- gas-phase dissociative ionization e⁻ + GaMe2(OCH2CF3) → GaMe2⁺ + OCH2CF3 + 2 e⁻: r²SCAN-D4//ωB97X-D3(BJ) (remark: not checked against measurements) thermochemical reaction threshold ΔE(0 K) 10.11 eV
- dissociative electron attachment to gas-phase WF₂Cl₃ yielding WF₂Cl₂⁻ + Cl: r²SCAN-D4//ωB97X-D3(BJ) (remark: not checked against measurements) thermochemical reaction threshold ΔE(0 K) 1.27 eV
- the gas-phase dissociative electron attachment e⁻ + TaF3 → TaF2⁻ + F: PBE0-D3(BJ)//ωB97X-D3(BJ) (remark: not checked against measurements; a ground state's spin is unsure) thermochemical reaction threshold ΔE(0 K) 5.11 eV
- process GaF₃(C₂H₄)(g) + e⁻ → GaF₂(C₂H₄)(g) + F⁺(g) + 2e⁻: ωB97M-V//ωB97X-D3(BJ) (remark: not checked against measurements) thermochemical reaction threshold ΔE(0 K) 22.71 eV
- the gas-phase ion-pair formation e⁻ + SiCl2(SH) → SiCl2⁺ + SH⁻ + e⁻: CCSD(T)//ωB97X-D3(BJ) (remark: not checked against measurements) thermochemical reaction threshold ΔE(0 K) 9.34 eV
- the gas-phase dissociative ionization e⁻ + LaH(NHMe)2 → La(NHMe)2 + H⁺ + 2 e⁻: CCSD(T)//ωB97X-D3(BJ) (remark: not checked against measurements) thermochemical reaction threshold ΔE(0 K) 16.45 eV
- gas-phase dissociative ionization e⁻ + Mo(CO)4(CNMe) → Mo(CO)3(CNMe)⁺ + CO + 2 e⁻, CNMe: methyl isocyanide: PBE0-D3(BJ)//ωB97X-D3(BJ) (remark: not checked against measurements) thermochemical reaction threshold ΔE(0 K) 8.97 eV
- gas-phase dissociative electron attachment e⁻ + tBuCOOH → (CH3)3CCO2⁻ + H, parent molecule: pivalic acid: ωB97M-V//ωB97X-D3(BJ) (remark: not checked against measurements) thermochemical reaction threshold ΔE(0 K) 1.31 eV
- process GeF₃(g) + e⁻ → GeF₂(g) + F⁺(g) + 2e⁻: B2GP-PLYP-D3(BJ)//ωB97X-D3(BJ) (remark: not checked against measurements) thermochemical reaction threshold ΔE(0 K) 20.22 eV
- the gas-phase ion-pair formation e⁻ + GeH2F2 → GeHF2⁺ + H⁻ + e⁻: CCSD(T)//ωB97X-D3(BJ) (remark: not checked against measurements) thermochemical reaction threshold ΔE(0 K) 11.82 eV
- gas-phase EI fragmentation pathway GaCl(NH₂)₂ + e⁻ → [GaCl(NH₂)]⁺ + NH₂ + 2e⁻: r²SCAN-D4//ωB97X-D3(BJ) (remark: not checked against measurements) thermochemical reaction threshold ΔE(0 K) 11.10 eV
- gas-phase dissociative electron attachment e⁻ + Hf(NMe2)3(OEt) → Hf(NMe2)3⁻ + OEt: r²SCAN-D4//ωB97X-D3(BJ) (remark: not checked against measurements; a structure keeps a stray imaginary mode) thermochemical reaction threshold ΔE(0 K) 4.94 eV
- process TaO(NH₂)₂(g) + e⁻ → Ta(NH₂)₂(g) + O⁺(g) + 2e⁻: PBE0-D3(BJ)//ωB97X-D3(BJ) (remark: not checked against measurements) thermochemical reaction threshold ΔE(0 K) 22.02 eV
- electron-induced fragmentation of a free Co(NH₂) molecule into a singly charged cobalt cation, neutral NH₂ and 2 outgoing electrons: ωB97M-V//ωB97X-D3(BJ) (remark: not checked against measurements; spin-contaminated) thermochemical reaction threshold ΔE(0 K) 10.24 eV
- gas-phase dissociative ionization e⁻ + BBr3(PMe3) → BBr2(PMe3)⁺ + Br + 2 e⁻: r²SCAN-D4//ωB97X-D3(BJ) (remark: not checked against measurements) thermochemical reaction threshold ΔE(0 K) 9.35 eV
- gas-phase dissociative electron attachment e⁻ + thiophene → C4H3S⁻ (SMILES [c]1ccsc1) + H: ωB97M-V//ωB97X-D3(BJ) (remark: not checked against measurements) thermochemical reaction threshold ΔE(0 K) 3.41 eV